1. Ba4ZnIr2O10 in #36, 193Ir Mössbauer effect: DFT (r2SCAN) mean IS (vs. metallic Ir) -0.05 mm/s